thermal ALD of Ni2Si on Ni-terminated δ-Ni2Si(100) (axes b < a < c) from Ni(tmeda)Cl2, then SiH3Cl, doses: 10 Pa for 2 s then 100 Pa for 10 s, with 5 s purges, tmeda: tetramethylethylenediamine by a mean-field microkinetic model on rev-vdW-DF2 (worse than guessing on published processes) (remark: this model missed its lab check; growth from the precursor alone may be false; the model has no sink for the precursor's carbon, so any that stays limits growth; some by-products' volatility is assumed; saturation is unsure, as dense layers rebuild the surface; by-products leave only because the model's crowding weakens their binding; unlimited, CVD-like growth from an endless supply of gas, off the film's composition; the amount may depend on the film's assumed reach) => net Ni GPC at 200 °C 31 atoms/nm², net Si GPC at 200 °C 62 atoms/nm²
thermal ALD of NiSi on Ni/Si-terminated NiSi(111) from Ni(CO)4, then SiH2I2, doses: 10 Pa for 2 s then 100 Pa for 10 s, with 5 s purges by a mean-field microkinetic model on optB88-vdW//rev-vdW-DF2 (worse than guessing on published processes) (remark: this model missed its lab check; growth from the precursor alone may be false; the model has no sink for the precursor's carbon, so any that stays limits growth; some by-products' volatility is assumed; unlimited, CVD-like growth from an endless supply of gas, with solid C favoured; the amount may depend on the film's assumed reach) => net Ni GPC at 300 °C 40 atoms/nm², net Si GPC at 300 °C 42 atoms/nm², net Ni GPC at 400 °C 68 atoms/nm², net Si GPC at 400 °C 71 atoms/nm²
NiSi2 deposition on silicon-terminated NiSi2(111) by thermal ALD with alternating pulses of Ni[MeC(NMe)2]2 (first) and SiH2I2, doses: 10 Pa for 2 s then 100 Pa for 10 s, with 5 s purges, Me-amd: N,N'-dimethylacetamidinate by a mean-field microkinetic model on r2SCAN+rVV10//rev-vdW-DF2 (worse than guessing on published processes) (remark: this model missed its lab check; growth from the precursor alone may be false; the precursor already loosens a ligand as it lands; the model has no sink for the precursor's carbon, so any that stays limits growth; saturation is unsure, as dense layers rebuild the surface; no growth of NiSi2, with solid C favoured; that may be false, as this functional puts deposition too far uphill; not yet steady) => net Ni GPC at 200 °C 0.034 atoms/nm², net Si GPC at 200 °C 0.017 atoms/nm², net Ni GPC at 300 °C 0.0063 atoms/nm², net Si GPC at 300 °C 0.00 atoms/nm²